- intermetallic La4Au3Ag in Pm, monoclinic, zinc replacing silver (Zn_Ag), 1 in 4: HSE06 substitution energy 0.08 eV
- MgPd3Au3 in P63/m, Ag substituting for Pd, 1 in 12: rMS-RPBEl (remark: doubtful: it includes the strain energy of another functional's geometry) substitution energy 0.26 eV
- La2Pd4GaAs3 in C222, Ag substituting for Pd (site 3 of 3), 1 in 12: r2SCAN substitution energy 1.36 eV
- intermetallic Ag4Zn2Al in Cmmm, orthorhombic, tin replacing aluminum (Sn_Al), 1 in 4: SOGGA11 (remark: doubtful: it includes the strain energy of another functional's geometry) substitution energy 0.09 eV
- InAl3N2P2 in P3m1, Ga substituting for Al (site 2 of 3), 1 in 12: HSE06 (remark: doubtful: it includes the strain energy of another functional's geometry) substitution energy 1.12 eV
- α-Cr2Ti, antimony replacing chromium (Sb_Cr), 1 in 16: r2SCAN+rVV10 substitution energy -0.11 eV
- Cu3AsS4 in P-43m, V substituting for As, 1 in 4: HSE06 substitution energy -2.54 eV
- intermetallic Fe2Co3Pt3 in Pmmm, orthorhombic, copper replacing iron (Cu_Fe), 1 in 8: PBEsol substitution energy 0.56 eV
- Nb2STe7W2 in P3m1, trigonal, antimony replacing sulfur (Sb_S), 1 in 4: HSE06 (remark: doubtful: it includes the strain energy of another functional's geometry) substitution energy 1.56 eV
- magnesium cadmium zinc oxide (Mg2CdZnO4) in P3m1, trigonal, fluorine replacing oxygen (F_O) (next to 1 Cd and 3 Zn), 1 in 16: r2SCAN substitution energy -0.14 eV
- BeSnPAs in Cc, B substituting for Be, 1 in 8: PBEsol substitution energy 1.39 eV
- wurtzite ZnTe in P63mc, Ni substituting for Zn, 1 in 18: r2SCAN+rVV10 (remark: doubtful: the run may have ended in a false, metastable or unconverged electronic or spin state) substitution energy 1.52 eV
- intermetallic Sc3Pd2In4 in P3, trigonal, lutetium replacing scandium (Lu_Sc), 1 in 9: PBEsol substitution energy -0.01 eV
- Ta3AlC2 in P63/mmc, Mo substituting for Ta (3-fold site), 1 in 24: r2SCAN substitution energy 0.91 eV
- vanadium sulfide (V5S8) in C2/m, monoclinic, zinc replacing sulfur (Zn_S) (site 2 of 3), 1 in 16: r2SCAN (remark: doubtful: the cells may be in different spin or electronic states, so their differences needn't come from the stated change) substitution energy 1.36 eV
- calcium aluminum silicide (Ca3Al2Si2) in C2/m, monoclinic, germanium replacing aluminum (Ge_Al), 1 in 10: PET-OMat-S (machine-learned potential) substitution energy -0.26 eV
- TaPd6Te in P4/mmm, Fe substituting for Pd (next to 8 Pd and 4 Ta), 1 in 24: SevenNet-l3i5 (machine-learned potential) substitution energy 0.57 eV
- delta-Al3Pd2, tin replacing palladium (Sn_Pd), 1 in 18: r2SCAN+SOC (remark: doubtful: it includes the strain energy of another functional's geometry) substitution energy 3.11 eV
- intermetallic NbPt2 in Immm, orthorhombic, nickel replacing platinum (Ni_Pt), 1 in 18: r2SCAN+rVV10 substitution energy 0.84 eV
- NbCo2Al3 in P4/mmm, Zn substituting for Al (8-fold site), 1 in 12: r2SCAN substitution energy 1.12 eV
- MgPtAgGa in F-43m, In substituting for Mg, 1 in 8: r2SCAN (remark: doubtful) substitution energy 0.96 eV
- La2Pd4Ga3Al in C222, Pt substituting for Pd (site 1 of 3), 1 in 12: r2SCAN substitution energy -0.46 eV
- tin silicide (SnSi3) in P3m1, trigonal, arsenic replacing silicon (As_Si) (site 3 of 9), 1 in 27: PET-MAD-S 1.6 (machine-learned potential) substitution energy -0.29 eV
- zirconium copper telluride (Zr6CuTe2) in P31m, trigonal, chlorine replacing tellurium (Cl_Te), 1 in 12: r2SCAN+SOC (remark: doubtful: it includes the strain energy of another functional's geometry) substitution energy 1.46 eV
- ReSTe in F-43m, cubic, tungsten replacing rhenium (W_Re), 1 in 16: r2SCAN (remark: doubtful) substitution energy -0.61 eV
- Ba2Bi2Ge in C2/m, monoclinic, strontium replacing barium (Sr_Ba) (10-fold site), 1 in 12: HSE06 substitution energy 0.43 eV
- Mo3NbSSe7 in P3m1, trigonal, antimony replacing sulfur (Sb_S), 1 in 4: HSE06 (remark: doubtful: it includes the strain energy of another functional's geometry) substitution energy 2.22 eV
- FeSi-type CoSi, molybdenum replacing cobalt (Mo_Co), 1 in 16: PBEsol substitution energy 2.01 eV
- zirconium tungsten titanium carbide (Zr2WTi2C5) in R-3m, rhombohedral, phosphorus replacing carbon (P_C) (next to 6 Ti), 1 in 20: r2SCAN substitution energy 0.44 eV
- MoS2Te6W3 in Pmm2, orthorhombic, niobium replacing tungsten (Nb_W) (site 3 of 3), 1 in 6: MS1 (remark: doubtful: it includes the strain energy of another functional's geometry) substitution energy -1.01 eV
- intermetallic Ti3Cu4 in I4/mmm, tetragonal, scandium replacing titanium (Sc_Ti) (10-fold site), 1 in 15: PBEsol substitution energy -0.22 eV
- hafnium tantalum carbide (Hf2Ta4C5) in C2/m, monoclinic, boron replacing carbon (B_C) (next to 6 Hf), 1 in 15: r2SCAN+rVV10 (remark: doubtful: it includes the strain energy of another functional's geometry) substitution energy 0.79 eV